Calculated properties

HSE06 predicts that ordered MgSiAs0.5P1.5 (C2) has a calculated least direct gap of 1.93 eV.
r²SCAN+rVV10 predicts that the (120) surface of KAgSe2 (Pmmm) has a surface energy of 0.35 J/m².